DFT results

HSE06 gives CdHg2Se2Te (Cmc21) (remark: doubtful: it includes the strain energy of another functional's geometry) an E_form of -0.42 eV atom⁻¹.
r²SCAN gives intermetallic Ti7Cr6 (R-3m) an E_form of 0.15 eV atom⁻¹.
WC gives Hg2ZnS3 (Cmc21) (remark: doubtful: it includes the strain energy of another functional's geometry) an E_form of -0.40 eV atom⁻¹.
PET-OMAD-S (machine-learned potential) gives AgCu3S2Se4Si2 (P1) an E_form of -0.31 eV atom⁻¹.
HSE06 predicts that magnesium bismuth nitride (Mg6Bi2N) (Fm-3m) (remark: doubtful: it includes the strain energy of another functional's geometry) has an E_form of -0.35 eV atom⁻¹.
vdW-DF-C09 gives zeta-Cu10Sn3 (P63/m) (remark: doubtful: it includes the strain energy of another functional's geometry) an E_form of 0.03 eV atom⁻¹.
LDA gives intermetallic Zr3RuZn2 (P-3m1) (remark: doubtful: it includes the strain energy of another functional's geometry) an E_form of -0.34 eV atom⁻¹.
GGA-PBEsol gives potassium magnesium zirconium sulfide (K2MgZrS4) (P2/m) an E_form of -1.50 eV atom⁻¹.
AM05 gives intermetallic MnV3Cr3Ru (Pmmm) (remark: doubtful: it includes the strain energy of another functional's geometry) an E_form of -0.15 eV atom⁻¹.
GGA-PBEsol predicts that CdNaPS4 (I-4) has an E_form of -0.59 eV atom⁻¹.
GGA-PBEsol gives ZrS (zirconium monosulfide) (P4/nmm) an E_form of -1.63 eV atom⁻¹.
r2SCAN+rVV10+SOC predicts that HfS4Se4Sn3 (Cm) (remark: doubtful: it includes the strain energy of another functional's geometry) has an E_form of -0.77 eV atom⁻¹.
GGA-PBEsol predicts that intermetallic Ti4Co3Pd (R-3m) has an E_form of -0.40 eV atom⁻¹.
HSE06 gives barium platinum silicide (Ba2PtSi) (Amm2) (remark: doubtful: it includes the strain energy of another functional's geometry) an E_form of -0.72 eV atom⁻¹.
vdW-DF3-opt2 gives Zr6VGa2 (P-62m) (remark: doubtful: it includes the strain energy of another functional's geometry) an E_form of -0.27 eV atom⁻¹.
In experiments on VB (Cmcm), the formation enthalpy is -33.1 kcal/mol, or -0.718 eV/atom (298 K). LDA gives VB (Pnma) (remark: doubtful: it includes the strain energy of another functional's geometry) an E_form of -0.88 eV atom⁻¹.
GGA-PBEsol predicts that intermetallic Co3NiCu10 (C2) has an E_form of 0.12 eV atom⁻¹.
PET-OMat-S (machine-learned potential) gives Al10As5P3Sb2 (Pm) an E_form of -0.20 eV atom⁻¹.
GGA-PBEsol predicts that ordered YAgTe0.5S1.5 (Cm) has an E_form of -1.25 eV atom⁻¹.
PET-OMat-S (machine-learned potential) gives NaTl2BiI6 (R3) an E_form of -0.82 eV atom⁻¹.
SG4 gives SSbSc4Te3 (Cm) (remark: doubtful: it includes the strain energy of another functional's geometry) an E_form of -1.28 eV atom⁻¹.
r2SCAN+D3(BJ) predicts that ordered Hf0.4Zr0.6S1.4Se0.6 (Cm) has an E_form of -1.79 eV atom⁻¹.
PET-OMAD-S (machine-learned potential) gives In2STe2 (Imm2) an E_form of -0.34 eV atom⁻¹.
r²SCAN gives cobalt zirconium niobium germanide (Co4ZrNbGe4) (Cmmm) an E_form of -0.26 eV atom⁻¹.
GGA-PBEsol predicts that intermetallic Y2Co2In (P4/mbm) has an E_form of -0.29 eV atom⁻¹.
GGA-PBEsol predicts that Hf2Pt3Pd (P4mm) has an E_form of -0.98 eV atom⁻¹.
r²SCAN predicts that intermetallic Ta3W4Mo2 (P-3m1) has an E_form of -0.08 eV atom⁻¹.
AM05 predicts that Ni2AuAgSn4 (C2/m) (remark: doubtful: it includes the strain energy of another functional's geometry) has an E_form of -0.21 eV atom⁻¹.
LDA gives Sc3SeTe (P21/m) (remark: doubtful: it includes the strain energy of another functional's geometry) an E_form of -1.16 eV atom⁻¹.
r2SCAN+D3(BJ) gives GeI4La4Pb (C2/m) an E_form of -1.59 eV atom⁻¹.
TM gives MoGe2 (P6222) (remark: doubtful: it includes the strain energy of another functional's geometry) an E_form of -0.30 eV atom⁻¹.
r²SCAN gives intermetallic Zr2Ti3Ni2 (C2/m) an E_form of -0.22 eV atom⁻¹.